Computed values

Crystal; Symmetry; Case; Functional; Remark; Result; experiment
ordered TaAs₀.₅P₀.₅; Imm2, No. 44; (010) surface, 5.1 Å slab; PBE; -; electronic density of states near the Fermi level (within about 0.2 eV) 0.845 states/eV per atom; -
CdIn2Se4; P-42m; -; PBEsol; -; "lattice parameter a 5.783 Å; lattice parameter c 5.917 Å"; a = 5.823 Å (298 K, a = c)
Zr₂NiPdSn₂; P4̄m2, No. 115; -; PW91; -; mixing enthalpy with respect to F4̄3m ZrNiSn and F4̄3m ZrPdSn 9.035 meV per atom; -
InGaO3; R3c; -; MACE-MPA-0+D3(BJ) (machine-learned potential); -; mixing enthalpy with respect to R3̄c Ga₂O₃ and R3̄c In₂O₃ 20.37 meV per atom; -
TaWN₂; Pmc2₁, No. 26; (010) surface, 17.5 Å slab; PBE; -; surface energy 2.4 J m-2; -
Sr₂N; R3̄m, No. 166; (112̄0) surface, 9.5 Å slab; r2SCAN+D3(BJ); -; E_vac − E_F 2.2 eV; -
ordered In₀.₅Al₁.₅O₃; R3, No. 146; substitutional N impurity at the O site (N_O) (4-fold site), with 16.7% nitrogen; PBEsol; -; "net spin magnetization integrated over the cell 1 μB; maximum spin magnetic moment on a single atom 0.551 μB"; -
zinc-blende InSb; -; (110) surface, 6.9 Å slab; PBEsol; -; surface energy 0.5 J m-2; -
NbS₂; -; ultrathin sheet; PBE; doubtful; electronic density of states near the Fermi level (within about 0.4 eV) 0.676 states/eV per atom; -
TiSnS₂Te₂; P3m1, No. 156; -; LDA; doubtful; electronic density of states near the Fermi level (within about 0.4 eV) 0.402 states/eV per atom; -
IrPtSi2; Pmn21; -; PET-OMat-S (machine-learned potential); -; "polycrystalline shear modulus in the Voigt-Reuss-Hill approximation 95.82 GPa; polycrystalline Young's modulus (Hill) 248.3 GPa"; -
HgTe; F-43m; (110) surface, 13.8 Å film; PBE; -; computed smallest valence-to-conduction band gap at the same k-point 0.380 eV; bulk HgTe (F-43m): band gap = 0.0 eV (300 K)
B₂NP; R3m, No. 160; (112̄0) surface, 5.8 Å slab; vdW-DF; -; electron affinity χ 4.2 eV; -
SnSTe; -; sheet; PBEsol; -; "lattice parameter a 3.813 Å; mean NN distance 2.713 Å; distance between the outermost atomic planes 3.309 Å; average nearest-neighbor distance around Te (CN = 3) 2.903 Å"; -
TiPtSi2; Pmn21; -; PBE; -; "lattice parameter a 3.568 Å; lattice parameter b 5.519 Å; lattice parameter c 6.309 Å"; -
Mg3Cd5Hg2S2Se8; Pm; -; PET-OMAD-S (machine-learned potential); -; "isotropic aggregate V_S 1.605 km s⁻¹; Debye temperature from elastic wave velocities 179.8 K"; -